Computed values

inverse spinel Fe2NiO4(110) surface (#74); HSE06, as a correction to r²SCAN+U+rVV10; HSE06 ionisation potential (IP): 6.32 eV; depth of the HSE06 conduction band edge below the vacuum level at the most stable surface: 3.74 eV
copper manganese telluride (Cu2MnTe2) (#164); r²SCAN; heat of formation: -0.2 eV atom⁻¹
SmAsO4 (#88); r²SCAN, at 300 K with vibrations; vibrationally corrected r²SCAN volume at 300 K: 12.40 Å3/atom
thorium magnesium germanide (Th2MgGe2) (#127), (211)-oriented surface; r²SCAN; work function Φ: 3.5 eV